{"compound": "Cu2Mn3NbO8", "space_group": "#186", "method": "PBE+U", "formation energy [eV/atom]": -1.93}
{"compound": "PrV3Cr", "space_group": "Pbcm", "method": "PBE", "formation energy [eV/atom]": 0.45}